First-principles data

compound; case; theory; remark; result
(2×1) Si(001) with H termination everywhere else; "band of the Si-Si stretch of SiH2 bonded to two Si (mixed with the Si-Si stretch of SiH3 bonded to Si; motion of the slab's own bonds; one mode per cell) at the reacting site after the step Si2H6(g) → Si2H5* + H* (at the two atoms of one dimer (bare Si and bare Si)), 2.4 nm² cell"; r2SCAN+rVV10; the product may have lower forms; "mean length of the stretching bonds 2.351 Å; Cartesian force constant between the bond's two atoms (along the bond) 8.4 eV/Å²; share of the named motion in the band 44 %"
AlN(10-10), with one NH2 on each top Al and one H on each top N; band of the free N-H stretch of hydrogen-bonded NH2 bonded to Al (one mode per cell) at the reacting site after the step N-H* + HfCl4 → N-HfCl3* + HCl, 0.9 nm² cell; GGA-PBEsol; the product may have lower forms; mean length of the stretching bonds 1.021 Å
Ge(100)-(2×1):H,OH (one of each per dimer, OH at the same end of every dimer in a row); band of the O-H stretch of OH bonded to Ge (2 modes per cell) at the reacting site after the step O-H* + MoO2Cl2 → O-MoO2Cl* + HCl, 1.3 nm² cell; r2SCAN+rVV10; the product may have lower forms; "mean length of the stretching bonds 0.964 Å; Cartesian force constant between the bond's two atoms (along the bond) 49.0 eV/Å²"
GaN(0001) with NH₂ and NH₃ coadsorbed in a 3:1 ratio and occupying all top-layer Ga sites; band of the less bonded N-H stretch of hydrogen-bonded NH2 bonded to Ga (3 modes per cell), 1.0 nm² cell; rev-vdW-DF2; the slab has an unscreened polarization field; mean length of the stretching bonds 1.027 Å
β-Si3N4(0001) with 6.0 NH2 and 6.0 NH per nm²; band of the N-H stretch of weakly hydrogen-bonded NH bonded to two Si (9 modes per cell), 1.5 nm² cell; GGA-PBEsol; -; mean length of the stretching bonds 1.040 Å
hydroxylated m-HfO₂(001) with 7.6 bridging OH/nm²; band of the O-H stretch of hydrogen-bonded OH bonded to two Hf (3 modes per cell) at the reacting site before the step O-H* + HfCl4 → O-HfCl3* + HCl, 1.1 nm² cell; rev-vdW-DF2; -; mean length of the stretching bonds 0.995 Å
amorphous SiO2 with 4.1 OH per nm²; "band of the Si-O stretch of OH bonded to Si (mixed with the motion of the slab's own bonds; 2 modes per cell) at the reacting site after the step O-H* + Si(nPr)(OMe)3 → O-Si(nPr)(OMe)2* + MeOH, 1.5 nm² cell"; rev-vdW-DF2; "one small patch, and a learned potential made the glass; the product may have lower forms"; mean length of the stretching bonds 1.626 Å
dimerized 2×1 (100) surface of Si₀.₅Ge₀.₅ with one hydrogen atom chemisorbed on each dimer atom; "band of the Si-H stretch of SiH bonded to three Ge (mixed with the Si-H stretch of SiH bonded to two Ge and Si; one mode per cell), 1.2 nm² cell"; rev-vdW-DF2; one random arrangement of the alloy; mean length of the stretching bonds 1.505 Å